We ran PBEsol on Co1 Ir1 Zn1 Zr1 (No. 216) and found that its lowest zone-center optical phonon frequency (negative if imaginary) is 168.0 1/cm.

We ran PBEsol on Fe1 Pd8 (No. 139) and found that its lowest zone-center optical phonon frequency (negative if imaginary) is 118.0 1/cm.

When Al3 Ni2 Ru3 Ti2 (No. 99) is calculated with PET-OMat-S (machine-learned potential), the lowest zone-center optical phonon frequency (negative if imaginary) is 72.62 1/cm.

We ran PET-MAD-S 1.6 (machine-learned potential) on Pb2 Se3 Tl2 (No. 12) and found that its lowest zone-center optical phonon frequency (negative if imaginary) is 32.82 1/cm.

When B1 Hf3 Se3 (No. 11) is calculated with PBEsol, the lowest zone-center optical phonon frequency (negative if imaginary) is 57.31 1/cm.

We ran PBEsol on Fe1 Ru1 Ti6 (No. 139) and found that its lowest zone-center optical phonon frequency (negative if imaginary) is 159.5 1/cm.

When S4 Se6 Sn3 Ti2 (No. 8) is calculated with rVV10, the lowest zone-center optical phonon frequency (negative if imaginary) is -42.82 1/cm.

When Be1 Hg1 S2 (No. 31) is calculated with PET-OMat-S (machine-learned potential), the lowest zone-center optical phonon frequency (negative if imaginary) is 29.47 1/cm.

We ran MACE-MPA-0 (machine-learned potential) on Al1 In1 Sc4 (No. 187) and found that its lowest zone-center optical phonon frequency (negative if imaginary) is 82.27 1/cm.

When Sc1 Si1 Y1 (No. 139) is calculated with SevenNet-l3i5 (machine-learned potential), the lowest zone-center optical phonon frequency (negative if imaginary) is 93.46 1/cm.

We ran PBEsol on N1 Nb1 Zr1 (No. 129) and found that its lowest zone-center optical phonon frequency (negative if imaginary) is 133.5 1/cm.

When Pt5 Sn1 (No. 65) is calculated with PBEsol, the lowest zone-center optical phonon frequency (negative if imaginary) is 81.11 1/cm.

When MgPd3Cu2 (P-3m1) is calculated with PET-MAD-S 1.6 (machine-learned potential), the lowest zone-center optical phonon frequency (negative if imaginary) is 93.33 1/cm.

We ran PBEsol on Hg3 Se4 Zn1 (No. 121) and found that its lowest zone-center optical phonon frequency (negative if imaginary) is 23.01 1/cm.

When B2 Fe2 N3 Y3 (No. 139) is calculated with PET-OMat-S (machine-learned potential), the lowest zone-center optical phonon frequency (negative if imaginary) is 121.2 1/cm.

We ran PBEsol on Sc3TaNb2C6 (C2/m) and found that its lowest zone-center optical phonon frequency (negative if imaginary) is 164.3 1/cm.

We ran SevenNet-l3i5 (machine-learned potential) on I1 Li2 O6 Y1 (No. 148) and found that its lowest zone-center optical phonon frequency (negative if imaginary) is 153.9 1/cm.

When Al4 Mg5 Zn4 (No. 87) is calculated with PBEsol, the lowest zone-center optical phonon frequency (negative if imaginary) is 74.63 1/cm.

We ran rVV10 on Br1 H1 Hf1 Se1 (No. 160) and found that its lowest zone-center optical phonon frequency (negative if imaginary) is 111.7 1/cm.

We ran PBEsol on Mg5Rh4In (P4/mmm) and found that its lowest zone-center optical phonon frequency (negative if imaginary) is 59.28 1/cm.

When Ca1 In1 Zn1 (No. 189) is calculated with PBEsol, the lowest zone-center optical phonon frequency (negative if imaginary) is 57.34 1/cm.

When GaAlSe3 (C2/m) is calculated with MACE-MPA-0+D3(BJ) (machine-learned potential), the lowest zone-center optical phonon frequency (negative if imaginary) is 42.56 1/cm.

We ran PBEsol on Au2 Mg3 Pt1 (No. 123) and found that its lowest zone-center optical phonon frequency (negative if imaginary) is 60.92 1/cm.

We ran SevenNet-0 (machine-learned potential) on Ru3CuAl2 (P-3m1) and found that its lowest zone-center optical phonon frequency (negative if imaginary) is 26.88 1/cm.

We ran SevenNet-0 (machine-learned potential) on Mn4AlSnC2 (P-6m2) (remark: not the ground state) and found that its lowest zone-center optical phonon frequency (negative if imaginary) is 51.86 1/cm.

We ran PET-OMat-S (machine-learned potential) on Al1 Co1 Ru1 (No. 63) and found that its lowest zone-center optical phonon frequency (negative if imaginary) is 25.37 1/cm.

We ran PET-OMat-S (machine-learned potential) on CaIrFeGe2 (I-4m2) and found that its lowest zone-center optical phonon frequency (negative if imaginary) is 106.5 1/cm.

We ran EAM (force field) on Al1 Mo1 Ti1 W1 (No. 216) and found that its lowest zone-center optical phonon frequency (negative if imaginary) is 155.4 1/cm.

When Pd2In (C2/m) is calculated with PET-OMAD-S (machine-learned potential), the lowest zone-center optical phonon frequency (negative if imaginary) is 89.47 1/cm.

When Fe9 Pd2 Pt1 (No. 164) is calculated with EAM (force field), the lowest zone-center optical phonon frequency (negative if imaginary) is 74.08 1/cm.

When MnFe7 (Cmmm) is calculated with MEAM (force field), the lowest zone-center optical phonon frequency (negative if imaginary) is 49.04 1/cm.

When Au4CuGa2 (Pbam) is calculated with SevenNet-l3i5 (machine-learned potential), the lowest zone-center optical phonon frequency (negative if imaginary) is 17.58 1/cm.